Within harmonic transition-state theory on rev-vdW-DF2, the Langmuir–Hinshelwood reaction between NH3* and F* giving NH2* and HF* on Si-terminated HfSi(210) (axis convention b < c < a) (remark: this method missed its lab check on barriers) is found to have a common logarithm of the rate constant of the forward reaction in s⁻¹ per site, at 200 °C and unit coverages of -7.1, a common logarithm of the rate constant of the forward reaction in s⁻¹ per site, at 300 °C and unit coverages of -3.8, a common logarithm of the rate constant of the forward reaction in s⁻¹ per site, at 400 °C and unit coverages of -1.5 and a log10(k_rev/s⁻¹) at 300 °C, per site at unit coverages of 10.3. rock salt GaN with Be on 4.17% of the cation sites and Hf on 4.17% of the cation sites (stress-free, one quasi-random Ga44Be2Hf2N48 cell) was studied in DFT (PBEsol) (remark: the same calculation in r2SCAN+rVV10 missed its lab check), where its energy relative to the wurtzite phase equals 772.9 meV per formula unit. Sc-doped polar orthorhombic ZrO2 (Pca2₁) with Sc on 12.5% of cation sites and charge-compensating vacancies on 3.12% of O sites ((001)-oriented film, ε = 0% (biaxial), one Zr28Sc4O62 special quasirandom structure, monodomain, x1 along the long cell axis, x3 along P referenced to fluorite) was studied in DFT-LDA (remark: not checked against measurements; the polar phase is strongly distorted; functionals disagree widely), where its d33,f along the film normal equals 1.67 pm/V. an extra B atom in amorphous Ru50Ta50 (in one cell, at the most stable site, with nearby atoms Ru 2.08, Ru 2.14, Ru 2.18, Ta 2.31, Ru 2.50, Ta 2.59, Ta 2.61, Ta 2.67 Å away, without zero-point energy) was studied in PBEsol on rescaled r2SCAN geometries (remark: not checked against measurements; a learned potential made the glass), where its E_s at the most stable site per atom (α-rhombohedral B reference) equals -1.36 eV. a substrate-free ZrO2 film with a thickness of 6 cation layers, cut parallel to the (010) plane of the polar Pca21 crystal (polar axis along c, 2×1 supercell, clean surfaces, 2 Al substituting for Zr in the second cation layer, 1 O vacancy, both per 54 Å² supercell) was studied in r2SCAN on r2SCAN+rVV10 geometries (remark: not checked against measurements), where its ΔE_sol vs. corundum and monoclinic ZrO2 equals 0.525 eV per Al and its change in E_vac(dopant side) − E_vac(far side) due to doping equals -0.44 eV. One impact of a neutral 15 eV Ar atom on a-Si3N4 with F and NH (rearranged structure) (0° incidence (along the normal), aimed 0.1 Å from the top Si atom, passing an F 0.6 Å above the top at 0.69 Å and an Si 0.8 Å below the top at 0.10 Å, slab temperature 0 K, depths from the uppermost host atom, positive into the slab) was studied in r2SCAN molecular dynamics (remark: one trajectory, not a mean; a learned potential made the glass), where its projectile's kinetic energy 1.3 fs into the simulation equals 15.01 eV, its projectile's kinetic energy 8.8 fs into the simulation equals 14.88 eV, its projectile's kinetic energy 16.3 fs into the simulation equals 13.42 eV, its projectile's kinetic energy 23.8 fs into the simulation equals 7.86 eV, its projectile's kinetic energy 25.3 fs into the simulation equals 6.69 eV and its projectile's kinetic energy 38.8 fs into the simulation equals 3.44 eV. Ge substituting for Al at the (211) twin boundary in θ-CuAl2 (substituting for Al 1.7 Å from the boundary plane, one solute atom per 0.74 nm²) was studied in r2SCAN meta-GGA (remark: not checked against measurements), where its solute segregation energy, referenced to a substitutional site in bulk CuAl2 (negative values favour segregation) equals 0.03 eV. Sr on Hf's site next to interstitial H in HfO2 (space group Pca21) (charge 0, spin 1/2, about C1 symmetry, nucleus: Hf with 7 O at 2.02 to 2.24 Å, 3.1 Å from the atom with the most spin) was studied in HSE06 hybrid DFT (remark: this charge is never the stable one; the electron may be partly the host's own), where its atomic spin population (Voronoi partitioning) equals -0.005 electrons and its d-projected spin magnetization within the atom's PAW sphere equals -0.004 electrons. a bilayer of GaSe-type GaInS2 (S-Ga-In-S from the bottom) on GaSe sliding from AbbA BaaB to AbbA CbbC stacking (registry given bottom first, anions in caps, strained to a shared lattice constant a) was studied in optB86b-vdW (remark: not checked against measurements), where its a equals 3.749 angstrom, its change in the electrostatic potential step (top vacuum minus bottom vacuum) equals 4.1 mV and its switchable 2D sheet polarization (half the size of the change in dipole per area normal to the plane) equals 0.018 pC/m. Within HSE06 hybrid DFT, a germanium-for-aluminum substitution neighboring a germanium-for-aluminum substitution in 2H-AlN (charge -1, spin 1/2, about Cs symmetry, nucleus: N with 3 Al at 1.87 to 1.91 Å and 1 Ge at 2.01 Å, 2.01 Å from the atom with the most spin, mean of 2 alike) (remark: this charge is never the stable one) is found to have an isotropic part of the nitrogen-14 hyperfine tensor of 63.3 MHz, an axial part b of the ¹⁴N hyperfine interaction (A∥ = a_iso + 2b) of 4.64 MHz, a ¹⁴N quadrupole coupling constant e²qQ/h of 1.38 MHz, an asymmetry parameter η of 0.14, an atomic spin population (Voronoi partitioning) of 0.113 electrons and a s-orbital spin population in the atom's PAW sphere of 0.021 electrons. Within RPBE, Cu substituting for Ni at the Σ3 (111)[1-10] symmetric tilt boundary in fluorite NiSi2 (one impurity atom per 0.88 nm²) (remark: not checked against measurements) is found to have a Rice-Wang change in work of separation per solute atom, solute at its most stable site on either fracture surface (negative if embrittling) of 0.28 eV. The 12 non-hydroxyl O atoms (those within 4 Å of the defect) at interstitial H (charge -1; as a hydroxyl; nearest metals Zn at 2.2 Å, Ga at 2.2 Å, In at 2.7 Å, Zn at 2.8 Å and Ga at 3.1 Å) in a-InGaZnO (In:Ga:Zn = 1:2:1) was studied in r2SCAN meta-GGA (remark: not checked against measurements; a learned potential made the glass; metals trap two of the electrons, and in HSE06 such forms are almost never as stable as charge +1; without the cell's charged background, about 0.2 eV higher per unit of positive charge), where its average O 1s XPS binding-energy shift (initial-state approximation, referenced to the same atoms without the defect) equals 0.00 eV. Within HSE06 hybrid DFT, a Si vacancy near the interface of SiO2 on the polar faces of 4H-SiC (model 3) (5.8 Å inside 4H-SiC from interface 1, where its Si face (0001) meets SiO2, site bonded to 4 C) (remark: one site in one model) is found to have a net magnetic moment (spin only) in charge state -3 of 1 Bohr magnetons, a shortest C-C distance across the vacancy in charge state -3 of 3.18 angstrom and a largest Hirshfeld atomic magnetic moment, on C, in charge state -3 of 0.55 Bohr magnetons. Within HSE06 at r2SCAN's lattice, interstitial H in Cu2O (space group Pn-3m) (charge +1, Cs symmetry, local vibrational mode: the 2nd highest of 6 found about its light atoms, a bend or wag of H across its bond to O) (remark: the structure may be metastable in r2SCAN) is found to have a harmonic frequency of 864 cm^-1. Within HSE06 hybrid DFT, a chlorine-for-carbon substitution neighboring a boron-for-carbon substitution in 4H-SiC (4H polytype, charge +1, spin 1/2, on the hexagonal site of C and the quasi-cubic site of C, about Cs symmetry, nucleus: Si with 4 C at 1.88 to 1.91 Å and 1 Si at 2.62 Å, 2.62 Å from the atom with the most spin, mean of 2 alike) (remark: the isotropic part lacks core polarization) is found to have an eigenvalue of A(²⁹Si) closest to zero of -23.0 MHz, a middle principal silicon-29 HFC value by magnitude of -23.3 MHz and a largest-magnitude principal component of A(²⁹Si) of -26.1 MHz. The band of the Si-O stretch of OH bonded to Hf and Si (one mode per cell) at the reacting site before the step O-HfCl3* + MeNH2 → O-HfCl2(NHMe)* + HCl (earlier: HfCl4 binds at O-H and loses Cl as HCl) on alpha-cristobalite SiO2 (101) surface carrying 4.9 × 10¹⁴ single silanols/cm² (A_cell = 1.6 nm²) was studied in DFT (PBEsol) (remark: not checked against measurements; less sure, as it couples to atoms that were held; rough, from few k-points), where its sum of the two in-plane components of the infrared intensity per cell equals 440 km/mol. the aqueous cleavage of the Si-O bond of Si(OSiH3)2(O⁻)-OSiH3 (a cluster model of SiO2 in an alkali) by HF with H3O⁺ (3 further explicit waters, etchant at 1 mol/L, its parts already together, associative path) was studied in ωB97M-V/C-PCM//B3LYP-D4 (remark: this method missed its lab check; the change with temperature is unreliable), where its log10 of the Eyring rate constant per bond (s⁻¹) at 80 °C and 1 M preassociated etchant equals 6.0. A chromium-for-cadmium substitution in zinc blende CdTe (space group F-43m) was studied in DD-RSH-CAM (remark: spin-orbit coupling matters here, and is left out; may be too deep; less sure for a partly filled d or f shell; this method missed its lab check), where its transition level ε(0/-) measured from the VBM equals 1.77 eV and its transition level ε(0/-) measured down from the CBM equals 0.20 eV. In experiments on CdTe (F-43m), the defect level above the valence band is 1.3 eV (for Cr, single acceptor (0/-)). Within r2SCAN+rVV10, the etch step (*Ge)GeF3 + HF(g) + NH3(g) → *GeH + GeF4(g) + NH3(g) (HF breaking the last Ge-Ge back bond, with NH3 as the proton's relay; once the site has reacted with 2 HF) on Ge(100)-(2×1), with one H on each dimer atom (1.28 nm² cell) (remark: not checked against measurements) is found to have an E_coads (both molecules before reaction, negative when bound) of -1.26 eV. Within HSE06 hybrid DFT, a lithium-for-gallium substitution neighboring an iron-for-gallium substitution in monoclinic Ga2O3 (charge -1, spin 2, on the Ga site with 4 O at a mean 1.84 Å and the Ga site with 6 O at a mean 2.00 Å, about C1 symmetry, nucleus: Fe with 6 O at 1.70 to 2.12 Å, part of the defect and with the most spin) (remark: transition-metal guests' couplings missed their lab check; the orbital term is left out, and may be large) is found to have an isotropic hyperfine constant a of iron-57 of -19.6 MHz and a ⁵⁷Fe dipolar hyperfine parameter A_dip (A∥ = A_iso + 2A_dip) of -4.25 MHz. Within rev-vdW-DF2, the transition state for diffusion of S into the Rh(110) surface (1.6 S atoms/nm², between its most stable site up to 2.15 Å deep and that 2.15 to 4.3 Å deep) (remark: the saddle leads to a state with a displaced host atom) is found to have a Bader net atomic charge Q(S) of -0.15 e. A vanadium-for-titanium substitution in anatase TiO2 (space group I41/amd) (charge +2, spin 1/2, about C1 symmetry, nucleus: O with 1 V at 1.91 Å and 2 Ti at 1.99 to 2.01 Å, 2.64 Å from the atom with the most spin) was studied in HSE06 hybrid DFT (remark: a lower, rearranged state exists), where its local p-channel spin population (PAW-sphere projection) equals 0.034 electrons. Within r2SCAN+rVV10, Lu-doped polar orthorhombic HfO2 (Pca2₁) with Lu on 6.25% of cation sites and charge-compensating vacancies on 1.56% of O sites ((111) epitaxial film, biaxial strain of +2%, alloy modelled by one Hf30Lu2O63 SQS, spatially uniform switching where the spacer layers turn polar and the polar layers turn into spacers) (remark: another path to the same state is lower) is found to have a transition-state cell volume normalized per cation site of 35.54 Å^3 and a computed band gap E_g (at the transition state) of 4.00 eV. Within TASK, Ga on Hf's site near the interface of amorphous HfO2 on amorphous InGa3Zn2O8 (5.8 Å into the amorphous HfO2 from interface 2, at a site bonded to 7 O) (remark: one site in one model; a metastable level in HSE06; the glass itself may hold the carrier; involves a charge at which the stack's own anions bond to each other; the same calculation in HSE06 missed its lab check) is found to have a +1/0 trap level above the valence band edge of amorphous InGa3Zn2O8 of 0.69 eV. Within RPBE ΔSCF on r2SCAN+rVV10 geometries, a C atom (bonded to 3 H and C) of intact adsorbed BuSH on bare W(110) surface (0.88 nm⁻² coverage) (remark: not checked against measurements; at best metastable, as a reacted form is lower; the hole is probably overscreened in this small cell) is found to have a core-level C 1s binding-energy shift (relative to C bonded to 3 H and C in gaseous BuSH, after adding the adsorbate-free surface's work function) of -0.91 eV. an isolated slab with 5 metal-atom layers built from bulk P42/nmc Hf0.5Zr0.5O2 in the (101) orientation (3.6 x 3.6 x 5.2 Å reference cell for hkl, interleaved Hf and Zr planes, top and bottom surfaces each with 3 NH3 adsorbed per 45 Å² cell) was studied in one-shot HSE06 on r2SCAN+rVV10 orbitals and geometries (remark: not checked against measurements; it may have no barrier to the lower form; sensitive to the arrangement of H; only metastable; the k-mesh can miss a band edge), where its depth of the conduction band minimum below the higher of the two surface vacuum levels equals 0.76 eV. the elementary step CH3OH* → CH2OH* + H* on the Ru(0001) surface precovered by 1.9 chd nm⁻² (1.59 nm² cell, chd: 1,3-cyclohexadiene) was studied in RPBE//rev-vdW-DF2, where its reverse activation barrier from the separately adsorbed products equals 0.97 eV. An O atom (bonded to 2 In and 2 Zn; 3.44 Å from the defect) at an O vacancy (charge 0; the missing O was bonded to 4 Zn; nearest metals Zn at 1.4 Å, Zn at 1.6 Å, Zn at 1.7 Å, Zn at 2.3 Å and Zn at 3.1 Å) in a-InZnO (In:Zn = 1:2) was studied in LAK on r2SCAN geometries (remark: such values missed their lab check; a learned potential made the glass), where its ¹⁷O quadrupole coupling constant (C_Q) equals 1.58 MHz. Within LAK on r2SCAN geometries, an O atom (bonded to 3 In and 1 Ga at 1.97 to 2.32 Å) in a-InGaO (In:Ga = 2:1) (defect-free, melt-quenched sample 5) (remark: such values missed their lab check; a learned potential made the glass) is found to have a ¹⁷O quadrupole coupling constant (C_Q) of 1.49 MHz. Within HISS, interstitial H near the interface of Al2O3 on In-terminated InP(001) (0.7 Å into the amorphous Al2O3 from interface 2, the lower cation-terminated (001) face of InP against Al2O3, bonded to 1 O at charge +1, bonded to 1 In at charge -1) (remark: one site in one model; one charge is only metastable; includes a wider rearrangement of the stack; the H stays a proton, with its electrons on the stack's own atoms; its depth differs with its charge; the same calculation in HSE06 missed its lab check) is found to have a trap energy E_T − E_V for the +1/0 transition, with respect to the InP valence band of 2.91 eV. Within r2SCAN+rVV10, a wurtzite Al0.67Sc0.33N(0001) capacitor with short-circuited Mo(110) electrodes (8 cation planes thick, ordered alloy with zigzag chains of the rarer cation, bcc Mo strained to fit the film, abrupt single-domain model, with Al in place of all the outermost cations at its top interface, polarized toward the top interface, planes counted from the interface that the polarization points away from) (remark: not checked against measurements) is found to have a LDOS at E_F (cation plane 1) of 0.040 per eV per cation, a LDOS at E_F (cation plane 2) of 0.0045 per eV per cation, a LDOS at E_F (cation plane 3) of 0.00059 per eV per cation, a LDOS at E_F (cation plane 4) of 9.5e-05 per eV per cation, a LDOS at E_F (cation plane 5) of 0.00024 per eV per cation and a LDOS at E_F (cation plane 6) of 0.0012 per eV per cation. Fe substituting for Zn at the Se core of a 30° Shockley partial in ZnSe (space group F-43m) (b = 1/6⟨112⟩, ξ ∥ ⟨110⟩, slip plane (111), lowest-energy core configuration found, one defect every 16.0 Å along the line) was studied in HSE06 on r2SCAN geometries (remark: the same calculation in r2SCAN missed its lab check in Si), where its dislocation binding energy for a Fermi level 1.03 eV above the valence band maximum, positive if attractive equals 0.14 eV and its dislocation binding energy for a Fermi level 2.31 eV above the valence band maximum, positive if attractive equals 0.14 eV.